Simulation summary

compound & space group & system & method & remark & result \\
\hline
Li₂AlH₅ & P4/mmm & - & LDA & - & V/N 10 Å^3/atom \\
ordered IrBiTe₀.₂₅Se₀.₇₅ & R3 & - & HSE & - & theoretical minimum direct band gap 1.488 eV \\
Cs₂Ni₂CoS₄ & Fmmm & - & LDA+U & - & net magnetization 0.1 Bohr magnetons per atom \\
LaYO₃ & C2/m & - & GGA-PBEsol & - & average high-frequency dielectric constant 4.703; direction-averaged n(0) 2.169 \\
BAl₄PSb₄ & R3m & - & r²SCAN & without LO-TO splitting & highest Γ-point phonon frequency 542 cm-1 \\
YCuAl & C2/m & on the lattice of YCuZn & HSE & - & theoretical electronic band gap 0.0 eV \\
L10 VPt & - & -1% (001) biaxial strain & GGA-PBEsol & without LO-TO splitting & highest Γ-point phonon frequency 233 cm-1 \\
spinel MgTi₂O₄ & - & +1% (110) biaxial strain & TM & - & DOS near EF (about ±0.4 eV) 0.603 states/eV per atom; strain energy per atom 1.451 meV/atom; direction-averaged in-plane stress σip (positive for tension) 2.430 GPa \\
Ga2SbSe4 & I4/m & - & GGA-PBEsol & - & DOS near EF (about ±0.2 eV) 0.570 states/eV per atom; isotropic shear modulus μ (Hill approximation) 14.59 GPa; polycrystalline Young's modulus (Hill) 36.40 GPa; single-crystal elastic constant C11 49.75 GPa; single-crystal elastic constant C12 5.08 GPa; single-crystal elastic constant C13 7.85 GPa \\
HfSb₂ & I4/mmm & - & GGA-PBEsol & - & DOS near EF (about ±0.2 eV) 0.415 states/eV per atom; average Fermi velocity 8.388 10⁵ m/s; unscreened plasma energy averaged over polarisation directions 6.636 eV; bare in-plane plasma frequency ωp,ab 6.519 eV; c-axis Drude plasma frequency 6.862 eV; directionally averaged resistivity–mean free path product 11.37 10⁻¹⁶ Ω m² \\
CdGePSb & I2₁2₁2₁ & - & r²SCAN & doubtful: the gap is so narrow that the bands may be inverted & average electron effective mass 0.03 m0 \\
LaTiTaO₆ & P3̄1c & - & r²SCAN & without LO-TO splitting & highest Γ-point phonon frequency 756 cm-1 \\
ordered Mg₀.₅Cd₀.₅Se & I4₁/amd & - & PET-OMAD-S (machine-learned potential) & - & V/N 21 Å^3/atom \\
Ta₈Al & I4/mmm & +1% (001) biaxial strain & r²SCAN & - & DOS near EF (about ±0.2 eV) 0.995 states/eV per atom; strain energy per atom 2.373 meV/atom; direction-averaged in-plane stress σip (positive for tension) 1.878 GPa \\
NbPtZn & Cmcm & - & GGA-PBEsol & - & ΔEf -0.4 eV per atom \\
ordered LaLuP₀.₅Sb₀.₅Bi & P2/m & - & r²SCAN & - & average distance between Lu and its 6 nearest neighbours 3.133 Å \\
Ge₆SiC & P3m1 & +0.75% (0001) biaxial strain & r²SCAN & without LO-TO splitting & highest Γ-point phonon frequency 644 cm-1 \\
NaInRuH₆ & P312 & - & HSE & - & average electron effective mass 0.64 m0 \\
KInS & P21/m & - & HSE & - & theoretical electronic band gap 1.5 eV \\
Co₈N & Fm3̄m & applied [001]–[110] shear of +1.5% & HSE & - & theoretical electronic band gap 0.0 eV \\
Mg₄RhNi & I422 & - & r²SCAN & - & V/N 18 Å^3/atom \\
AlB4N5 & I-4m2 & -1% uniaxial strain along [110] & evGW0@r2SCAN & - & theoretical electronic band gap 4.7 eV \\
ZnGa₄P₄S & R3m & - & GGA-PBEsol & doubtful & c-axis κ_lat at room temperature 32.98 W/m-K \\
Ta₄SnC₂P & P6̄m2 & - & r²SCAN & - & electron-phonon resistivity at 300 K 25 μΩ cm \\